Computed values

At the DFT-PBEsol level, neutral V_Rh (11-fold site) in triclinic Mg₅Rh₄Ga₂ in P1̄, no. 2 (33-atom cell, from the pure elements) shows a ΔEf of 1.78 eV.